At the DFT-PBEsol level, KCuH2 (space group I-42d) (remark: doubtful) shows an electron effective mass m* of 0.40 m0.
According to DFT-r2SCAN, Ge₉Si (space group I4̄) has an electron effective mass m* of 0.13 m0.
According to DFT-PBEsol, Ga₂Al₅As₅Sb₂ (space group R3m) (remark: doubtful: the gap is so narrow that the bands may be inverted) has an electron effective mass m* of 0.35 m0.
At the r2SCAN+rVV10 level, Mg2Pb3S5 (space group R-3m) shows an electron effective mass m* of 0.36 m0.
According to DFT-PBEsol, K₄Ta₃NbO₁₂ (space group Im3̄m) has an electron effective mass m* of 0.39 m0.
At the DFT-PBEsol level, Ti₃Pt₃SnSi₂ (space group Imm2) (remark: doubtful) shows an electron effective mass m* of 0.57 m0.
According to LAK, SnZn3Se2Te2 (space group Amm2) has an electron effective mass m* of 0.31 m0.
At the DFT-r2SCAN level, ZnSiPAs (space group Cc) shows an electron effective mass m* of 0.35 m0.
According to DFT-PBEsol, Be₂SSe (space group I4̄2d) (remark: doubtful) has an electron effective mass m* of 0.35 m0.
At the HISS+SOC level, SrNiSeO₆ (space group P312) shows an electron effective mass m* of 2.43 m0.
At the PBEsol+D3(BJ) level, AgInSnTe₃Se (space group P1) shows an electron effective mass m* of 0.08 m0.
At the DFT-PBEsol level, CuGaC₄PN₃ (space group R3m) (remark: doubtful) shows an electron effective mass m* of 2.13 m0.
According to TPSS, strontium hexafluoroplumbate (SrPbF₆) (space group R3̄) has an electron effective mass m* of 0.71 m0.
At the DFT-PBEsol level, BiSbNb₂O₈ (space group Cm) (remark: doubtful: two programs disagree under PBEsol) shows an electron effective mass m* of 1.22 m0.
According to DFT-HSE06, Na2YAsO4 (space group P2/m) has an electron effective mass m* of 0.46 m0.
At the rVV10 level, Al3As3Si3SeS2 (space group P31m) (remark: doubtful) shows an electron effective mass m* of 0.47 m0.
According to N12, InGaV₂O₈ (space group C2/m) (remark: doubtful) has an electron effective mass m* of 3.33 m0.
According to DFT-HSE06, Rb2Sc2F4Br3Cl (space group I4mm) (remark: doubtful) has an electron effective mass m* of 3.24 m0.
According to DFT-PBEsol, Li3Bi (space group Immm) (remark: doubtful) has an electron effective mass m* of 0.35 m0.
At the DFT-PBEsol level, CaLaAgS₃ (space group P2₁/m) shows an electron effective mass m* of 0.47 m0.
According to mTASK, CaCd₂C₃N₆ (space group C2/m) has an electron effective mass m* of 0.92 m0.
At the TASK level, gallium niobate (GaNbO₄) (space group Cmcm) (remark: doubtful) shows an electron effective mass m* of 3.06 m0.
At the TM level, NbGaBr₆ (space group R3̄) shows an electron effective mass m* of 0.35 m0.
At the DFT-r2SCAN level, In3Ga2Al2As7 (space group R3m) shows an electron effective mass m* of 0.05 m0.